1. atomic O adsorbed on bare C54-TiSi2(001), 0.64 adsorbates per nm²: RPBE (remark: the thin slab distorts; the surface is metastable, as it has a lower form) shortest O_ads–Ti_surf bond distance 1.90 Å
2. SiMe3(OEt) adsorbed on TiN(111), with a full layer of O in the places of the next N, coverage 1.08 per nm², intact: r²SCAN+rVV10 (remark: an idealized termination; a bond of the surface opens) shortest O_ads–Ti_surf bond distance 2.00 Å, largest adsorption-induced change in Si-O bond length 0.085 Å, largest adsorption-induced change in C-O bond length 0.057 Å, largest adsorption-induced change in Si-C bond length -0.019 Å